Calculated properties

LiY2CuTe4 (R3m) / HSE / computed direct band gap 2.04 eV
Li7CuF9 (P1, no. 1) / r²SCAN / computed direct band gap 1.99 eV
RbSbAsF7 (P-1, no. 2) / HSE / computed direct band gap 5.58 eV
Cs3AgCl4 (C2, no. 5) / HSE / computed direct band gap 3.64 eV